Pd8Au (#139); BEEF-vdW; N(E) within ~0.4 eV of EF 1.712 states/eV per atom
La2AgBi (#123), neutral Ag antisite on the La site (AgLa), 32-atom supercell; DFT (PBEsol); N(E) within ~0.4 eV of EF 0.826 states/eV per atom
RuPd2NiGe2 (P42/nmc), (100) surface, 7.3 Å film; PET-OMat-S (machine-learned potential); surface energy 1.42 J/m²
ZnAs2(001) surface (#96), 19.3 Å thin film; PBEsol+U; ionization potential (IP) 4.74 eV
GaSiTe4 (#82), substitutional Br on the Te site (BrTe), 1-in-20 replacement; DFT (r2SCAN); N(E) within ~0.4 eV of EF 0.577 states/eV per atom
TiSiO4 (#216), neutral Si antisite on the Ti site (SiTi), 24-atom supercell; DFT-LDA; calculated maximum bandgap in the neighbourhood of the Fermi energy 3.600 eV; calculated gap between the highest occupied and lowest unoccupied levels 3.600 eV
ordered Zr0.8Ti0.2C(001) surface (#139), 11.5 Å thin film; r2SCAN+SOC; surface energy 1.70 J/m²
MnSeF (#156), isolated sheet, layer number N = 1; r2SCAN+rVV10 (remark: doubtful); workfunction 5.58 eV
Pd14SnSb (#123); SOGGA11; N(E) within ~0.4 eV of EF 1.085 states/eV per atom
RbHS(010) surface (#11), 15.1 Å thin film; HSE12s; calculated min. direct gap 3.939 eV
Nb5Cu4Si4 (#87), substitutional Pd on the Cu site (PdCu), 1-in-12 replacement; hybrid DFT (HSE06); N(E) within ~0.4 eV of EF 0.267 states/eV per atom
Tl2MnGeCl6 (R-3), (10-10) surface, 8.3 Å film; DFT (r2SCAN) (remark: not the ground state); ionization potential (IP) 6.06 eV
HfZr4BN4 (Cm); DFT (PBEsol); volume 12.2 A^3/atom
AlB2 (#191); DFT (r2SCAN); unit-cell edge length a 2.995 Å; cell length c 3.263 Å [lab value: a = 3.009, c = 3.262 Å (AlB2 type)]
CaAu2In (#194), substitutional Ga on the In site (GaIn), 1-in-8 replacement; BEEF-vdW; N(E) within ~0.4 eV of EF 0.433 states/eV per atom
Ti7WC6N2 (#6); DFT (PBEsol); N(E) within ~0.4 eV of EF 0.308 states/eV per atom
Y3NiGa3Si2 (#189); hybrid DFT (HSE06) (remark: doubtful: it includes the strain energy of another functional's geometry); formation enthalpy -0.77 eV per atom
Li2TiTeO6 (#146); DFT (r2SCAN); volume 10.6 A^3/atom
Ag2SiTe3 (Cmc21); SevenNet-0 (machine-learned potential); Debye temperature from elastic constants 128.2 K
Au6Cu5In(001) surface (#10), 6.6 Å thin film; PET-OMat-S (machine-learned potential); surface energy 1.04 J/m²
Y3Pd4Ga4 (#12), substitutional Sn on the Ga site (SnGa), 1-in-12 replacement; HISS; N(E) within ~0.4 eV of EF 0.417 states/eV per atom
GeBiSbTe4 (#3); AK13; calculated gap between the highest occupied and lowest unoccupied levels 0.145 eV
La3Fe2B2N3(100) surface (#139), 7.3 Å thin film; DFT-LDA; N(E) within ~0.2 eV of EF 0.472 states/eV per atom; spin polarisation of the electronic states near the Fermi level -9.75 %; maximum local spin moment 2.577 Bohr magnetons
SrSbS2I (#11); DFT (PBEsol); unit-cell edge length a 7.327 Å; b 5.244 Å; cell length c 8.796 Å; mass per unit volume 4.092 g cm⁻³; average nearest-neighbor distance 2.695 Å; interaxial angle β in the conventional cell 106.0 °
Ni2Sn3 (#194); PET-OMat-S (machine-learned potential); Hill-averaged shear modulus GH 41.15 GPa; Young's modulus (Voigt–Reuss–Hill average) 107.8 GPa; elastic stiffness c11 140.5 GPa; elastic stiffness c12 79.25 GPa; elastic stiffness c13 62.86 GPa; elastic stiffness c33 158.0 GPa
Bi2Pd (Fm-3m); hybrid DFT (HSE06); N(E) within ~0.4 eV of EF 0.334 states/eV per atom
NiWO4(001) surface (#14), 5.0 Å thin film; DFT (PBEsol); magnetization M 0.33 μB/atom
YFe4Si2 (P42/mnm), (100) surface, 3.5 Å film; hybrid DFT (HSE06) (remark: doubtful); spin polarisation of the electronic states near the Fermi level -34.84 %
alpha-Ga2O3(11-20) surface, 5.0 Å thin film; hybrid DFT (HSE06); conduction band minimum below the vacuum level 4.69 eV [lab value: Ga2O3 (C2/m): electron affinity = 4 eV]
AuSb(11-20) surface (#166), 8.2 Å thin film; hybrid DFT (HSE06) (remark: doubtful: it includes the strain energy of another functional's geometry); surface energy 0.34 J/m²
ThAu2In(110) surface (#225), 10.0 Å thin film; DFT (PBEsol); workfunction 4.02 eV
Y3Si2 (#127), substitutional La on the Y site (LaY) (4-fold site), 1-in-18 replacement; hybrid DFT (HSE06); N(E) within ~0.4 eV of EF 0.633 states/eV per atom